Calculated properties

Al2InSb3 (C222, no. 21) by r²SCAN+rVV10 -> mass density 4.79 g/cm3, signed distance to the hull of all other phases (positive above) 7 meV per atom, cohesive energy per atom 3.31 eV/atom
WGeSi (I4mm) by DFT (r2SCAN) -> mass density 11.07 g/cm3, signed distance to the hull of all other phases (positive above) 94 meV per atom, cohesive energy per atom 5.57 eV/atom, electronic DOS g(EF) 0.08 per eV per atom
AlCo4N5 (I-4, no. 82) by DFT (r2SCAN) -> K0 147 GPa
AcCu3 (R-3m, no. 166) by r²SCAN+rVV10 -> cell volume per atom 19.6 Å3/atom
CVW (Pna21, no. 33) by DFT (r2SCAN) -> K0 307 GPa
Bi24Pb3S4Te24Th(0001) (R3m, no. 160) by DFT (r2SCAN) (remark: on the S side of (0001), with the saddle 0.15 eV below the gas) -> r2SCAN activation energy for H2O dissociation from the gas phase 0.00 eV
Hf2Ru4SnGe (P4/mmm) by hybrid DFT (HSE06) -> calculated band gap 0.42 eV
Lu5MgO18Sc5Si(130) (Cm, no. 8) by DFT (r2SCAN) -> E_surf 1.05 J m⁻²
CoMnSn4 (I422, no. 97) by DFT (r2SCAN) -> mass density 8.36 g/cm3, signed distance to the hull of all other phases (positive above) 127 meV per atom, cohesive energy per atom 3.41 eV/atom, electronic DOS g(EF) 0.27 per eV per atom
chalcopyrite BeP2Sn by r²SCAN+rVV10 -> E_f -0.30 eV/atom
AsGaSe (P3m1, no. 156), H in an interstitial position by the study of a defect (r²SCAN+rVV10, against HSE06's band edges) -> ΔHf of the defect at EF = E_VBM + Eg/2 in its most favorable growth limit 1.36 eV
MgZr2N3 (I4/mmm), (001) surface by DFT (r2SCAN) -> E_surf 1.15 J m⁻²
Y2NiSi3 (Pmmn) by DFT (r2SCAN) -> E_f -0.87 eV/atom
monoclinic InGaO3 (C2/m) by the study of doping limits (r²SCAN, against HSE06's band edges) -> p-type doping limit relative to the valence band maximum 0.82 eV
Ag3Ca5Pd24 (Cmm2, no. 35), B in an interstitial position by DFT (r2SCAN) (remark: sensitive to the k-mesh) -> Eb of one added B atom 2.02 eV
BiLaPbY (Cmcm, no. 63) by DFT (r2SCAN) -> cell volume per atom 33.1 Å3/atom
GaSe (C2/m) by r²SCAN+rVV10 -> energy cost of exfoliation per unit area (ΔE_exf) 15.1 meV/Å²
CdInGaS4 (I-4) by r²SCAN+rVV10 -> K0 40 GPa
O5V2 (P4/n, no. 85) by r²SCAN+rVV10 -> K0 40 GPa [observed: O5V2 (Pmmn): bulk modulus 50 GPa]
Ba2Sr2Ti2Nb4O13 (Fmm2) by DFT (r2SCAN) -> cell volume per atom 13.6 Å3/atom
Ac2CaTe6Zr(010) (P21/c, no. 14) by r²SCAN+rVV10 -> E_surf 0.61 J m⁻²
W2IrN (P-6m2), (0001) surface by DFT (r2SCAN) -> workfunction 5.70 eV
AlNi5P(001) (P4/mmm, no. 123), spin-unpolarized by DFT (r2SCAN) -> E_surf 1.71 J m⁻²
MoSi2 (Pnma, no. 62) by DFT (r2SCAN) -> majority-minus-minority spin polarisation of the current 0.00 %, lowest plasma frequency ωp along any direction 1.37 eV, max. eigenvalue of the ωp tensor 1.66 eV, product of bulk resistivity and electron mean free path 95.7 10⁻¹⁶ Ω m², best-axis resistivity scaling figure of merit ρ0 × λ 84.4 10⁻¹⁶ Ω m², (ρλ)_max (worst axis) 103.5 10⁻¹⁶ Ω m²
BaCa4Pt2In (C2/m) by DFT (r2SCAN) -> magnetic moment per atom 0.00 μ_B/atom
Be5Hg3Te10Zn2 (I-42d, no. 122) by DFT (r2SCAN) -> K0 51 GPa
CaNSr(40-1) (C2/m, no. 12) by r²SCAN+rVV10 -> workfunction 2.66 eV
V2(OH)2C (C2/m), (001) surface by r²SCAN+D4 -> E_surf 0.31 J m⁻²
Ca5HfMgO8 (Immm, no. 71) by hybrid DFT (HSE06) -> cell volume per atom 13.8 Å3/atom
N2SnZn (P-4m2, no. 115) by hybrid DFT (HSE06) -> calculated band gap 1.17 eV
Hf2ReZn (Fm-3m) by DFT-PBEsol -> K0 173 GPa
C3Cu2Sc2Ti2(0001) (P-3m1, no. 164) by the study of adsorption in HSE06+D4 (starting from r²SCAN's structures) -> H adsorption energy (HSE06+D4) -0.23 eV